We ran AM05 on LiHf3O6 (space group Cm) (remark: doubtful: it includes the strain energy of another functional's geometry) and found that its formation energy from the elements is -3.2 eV atom⁻¹.
When CsAgC2 (space group P42/mmc) is calculated with DFT-HSE06, the formation energy from the elements is 0.3 eV atom⁻¹.
We ran PET-OMat-S (machine-learned potential) on Ru3PtPdNi7 (space group Fmmm) and found that its formation energy from the elements is 0.1 eV atom⁻¹.
When Pd2AgSn6 (space group C2/m) is calculated with SCAN+rVV10 (remark: doubtful: it includes the strain energy of another functional's geometry), the formation energy from the elements is -0.2 eV atom⁻¹.
We ran MS-PBEl on ZrNi2Sb2 (space group I4/mmm) and found that its formation energy from the elements is -0.3 eV atom⁻¹.
When Ga7AlAs2Sb6 (space group Pm) is calculated with DFT (LDA) (remark: doubtful: it includes the strain energy of another functional's geometry), the formation energy from the elements is -0.2 eV atom⁻¹.
We ran r²SCAN-L on T′-lanthanum cuprate and found that its formation energy from the elements is -2.8 eV atom⁻¹.
When NbWMoTe6 (space group P3m1) is calculated with rVV10, the formation energy from the elements is -0.2 eV atom⁻¹.
We ran MS2 on KHfS2 (space group R-3m) (remark: doubtful: it includes the strain energy of another functional's geometry) and found that its formation energy from the elements is -1.6 eV atom⁻¹.
When Lu2SSe2 (space group Immm) is calculated with SCAN (remark: doubtful: it includes the strain energy of another functional's geometry), the formation energy from the elements is -2.1 eV atom⁻¹.
We ran DFT-HSE06 on HfRuIn5 (space group P4/mmm) and found that its formation energy from the elements is -0.2 eV atom⁻¹.
We ran DFT-PBEsol on Pd7Si (space group Fm-3m) and found that its formation energy from the elements is -0.2 eV atom⁻¹.
We ran SevenNet-l3i5 (machine-learned potential) on Ta7Cr (space group R-3m) and found that its formation energy from the elements is 0.1 eV atom⁻¹.
We ran PET-OMat-S (machine-learned potential) on L21-TiNi2Al and found that its formation energy from the elements is -0.6 eV atom⁻¹.
When Sn2SSe3 (space group Pmn21) is calculated with r²SCAN+rVV10, the formation energy from the elements is -0.5 eV atom⁻¹.
When HfAgZn6 (space group P4/mmm) is calculated with DFT-HSE06 (remark: doubtful: it includes the strain energy of another functional's geometry), the formation energy from the elements is -0.1 eV atom⁻¹.